DFT results

crystal  system  functional  remark  Cu 2p3/2 binding energy (referenced to the Fermi level, calibrated to one measured line) [eV]  Cu 2p3/2 binding energy shift relative to the substrate peak [eV]
bare Cu(100)  surface Cu atom (bonded to 8 Cu, and to C and Co of the adsorbate; level with the adsorbate-free surface's top heavy atom) beside the adsorbed product of the step CoCp(CO)2 → Co(C5H5)(CO)* + CO*, coverage 0.99 per nm²  PBEsol ΔSCF on r2SCAN+rVV10 geometries  its lab check passed, but had no case like this; the product may have lower forms  932.91  0.10